Calculated properties

## F_N centre near the interface of Al2O3-capped GaN(0001), 0.4 Å from the Al2O3/Ga-face GaN(0001) interface (interface 1), on the GaN side
r2SCAN meta-GGA results
remark: one site in one model; a metastable level in HSE06; the same calculation in HSE06 missed its lab check
transition level above valence band of GaN (+2/+1): 1.98 eV